At the r2SCAN on r2SCAN+rVV10 geometries level, an O atom (bonded to H and C; donating an H bond to O) of intact adsorbed CF3COOH on clean anatase TiO₂(101) (adsorbed at a surface density of 0.86 × 10¹⁴ per cm²) shows a Q_Bader of O (ground state) of -1.21 e, a q_Bader(O) with the core hole (hole charge included) of -0.70 e and an increase in the adsorbate's Bader electron population with the core hole (an overestimate of the charge transfer) of 0.19.